Calculated properties

| Formula | Symmetry | Case | Functional | Remark | Result |
|---|---|---|---|---|---|
| La2Pd6Al | - | (10-10)-oriented slab, ~10 Å thick, indexed on the ordered crystal's axes | hybrid DFT (HSE06) | - | DOS near EF (about ±0.2 eV) 0.353 states/eV per atom |
| Pd5GaP | #123 | Zn_Ga defect, 1-in-4 replacement | r²SCAN+D3(BJ)+SOC | doubtful: it includes the strain energy of another functional's geometry | substitution energy E_sub 0.43 eV |
| YRuSi | #129 | (100)-oriented surface, thickness t = 14.6 Å | DFT (PBEsol) | - | γ_surf 1.88 J m-2 |
| BaPbSr2Hf2S8 | Amm2 | - | DFT (r2SCAN) | - | mean atomic volume 26.3 Å3/atom |
| MgLa2Y | #12 | (100)-oriented surface, thickness t = 13.1 Å | DFT (PBEsol) | - | DOS near EF (about ±0.2 eV) 1.239 states/eV per atom |
| InAl2As3 | #31 | (100)-oriented surface, thickness t = 4.1 Å | hybrid DFT (HSE06) | - | average nearest-neighbour interatomic distance 2.431 Å; distance between the top and bottom atomic planes of the slab 2.674 Å; minimum interatomic distance 2.390 Å |
| Ge2N2S | Cmc21 | - | optB88-vdW | - | CBM effective mass 0.37 m0 |
| Ru2CoNi | #187 | neutral Ni_Ru defect, pure-element reservoirs, 36-atom supercell | DFT (PBEsol) | - | defect formation enthalpy ΔHf -0.11 eV |
| Sc2Pt3CuSi4 | P-4m2 | neutral Pt vacancy (12-fold site), 40-atom cell | hybrid DFT (HSE06) | - | DOS near EF (about ±0.4 eV) 0.344 states/eV per atom |
| LiBa2AgP2 | #187 | - | r²SCAN+D3(BJ)-ATM+SOC | - | hole conductivity effective mass (directional harmonic mean) 0.191 m0 |
| ZnO | P3m1 | Cd substituting for Zn (site 4 of 5), 1 in 15 | DFT (r2SCAN) | - | cell length a 3.249 Å; lattice parameter c 13.19 Å; average of the 4 shortest interatomic distances from the doping site 2.168 Å; relative variation of the volume per atom 2.188 % |
| tetragonal PbTiO3 | P4mm | Cd substituting for Ti, 1 in 8 | hybrid DFT (HSE06) | doubtful: it includes the strain energy of another functional's geometry | substitution energy E_sub 10.11 eV |
| CeBr3 | P63/m | - | hybrid DFT (HSE06) | - | magnetic moment 0.25 μ_B/atom |
| IrB3 | #194 | neutral V_Ir defect, 32-atom supercell | hybrid DFT (HSE06) | - | DOS near EF (about ±0.4 eV) 0.231 states/eV per atom |
| CaMg2PAs | #156 | neutral Ca_i defect, pure-element reservoirs, 30-atom supercell | DFT (r2SCAN) | - | defect formation enthalpy ΔHf 2.52 eV |
| CaPdSeO6 | #149 | (11-20)-oriented surface, thickness t = 7.5 Å | MS-PBEl | - | IP 6.22 eV |
| PtAu | P63/mmc | (10-10) surface, 7.3 Å film | hybrid DFT (HSE06) | doubtful | WF 5.60 eV |
| YPS | #62 | Sr_Y defect (site 2 of 2), 1-in-16 replacement | hybrid DFT (HSE06) | - | computed widest DOS gap near the Fermi level EF 0.422 eV; computed occupied-unoccupied gap 0.000 eV |
| Zn2GaNO2 | Cmc21 | Cd substituting for Ga, 1 in 6 | DFT (r2SCAN) | - | computed widest DOS gap near the Fermi level EF 0.793 eV; computed occupied-unoccupied gap 0.169 eV |
| Ta5NbW6 | #71 | neutral V_Ta defect (site 1 of 3), pure-element reservoirs, 24-atom supercell | PET-MAD-S 1.6 (machine-learned potential) | - | defect formation enthalpy ΔHf 4.79 eV |
| Ag3AsS4 | #31 | - | evGW0@r²SCAN | - | computed widest DOS gap near the Fermi level EF 1.395 eV; computed occupied-unoccupied gap 1.395 eV |
| In4NAs3 | #4 | - | LC-ωPBE | doubtful | computed widest DOS gap near the Fermi level EF 3.319 eV; computed occupied-unoccupied gap 3.319 eV |
| Ba2SrMg | #123 | Pb_Mg defect, 1-in-8 replacement | SevenNet-l3i5 (machine-learned potential) | - | substitution energy E_sub -1.24 eV |
| SnGeS2Se2 | P21/m | sheet, 4 layers | r²SCAN+rVV10 | - | hole conductivity effective mass (directional harmonic mean) 0.440 m0 |
| SrIn2O4 | Fd-3m | N substituting for O, 1 in 16 | DFT (PBEsol) | - | substitution energy E_sub 5.03 eV |
| triclinic CuWO4 | #2 | Re_Cu defect, 1-in-4 replacement | r²SCAN+rVV10 | not the ground state; doubtful: differences from other cells or methods may come from unequal k-meshes, smearings or other settings | largest local spin magnetic moment μ_spin 1.596 μB |
| MgCdZn2Si2O8 | #6 | - | DFT (PBEsol) | - | mean atomic volume 9.5 Å3/atom |
| FeRh3Al2 | #123 | Ni_Fe defect, 1-in-4 replacement | DFT (r2SCAN) | - | substitution energy E_sub 0.34 eV |
| TiNi4Al5 | P4/mmm | - | DFT (PBEsol) | - | E_f -0.63 eV atom⁻¹ |
| La2Pt4CuSi3 | #21 | As_Si defect (5-fold site), 1-in-9 replacement | DFT (PBEsol) | - | substitution energy E_sub 0.47 eV |
| CaC4O4 | I41/amd | (110) surface, 7.3 Å film | PBEsol+D3(BJ) | - | computed energy band gap 3.33 eV |
| Pt7SnSb2 | I4/mmm | (100) surface, 4.0 Å film | rev-vdW-DF2 | - | DOS near EF (about ±0.2 eV) 0.570 states/eV per atom |